Simulation summary

[AM05] Ba2BiSbO6 in R-3, -1% biaxial strain in the (0001) plane: calculated band gap = 1.86 eV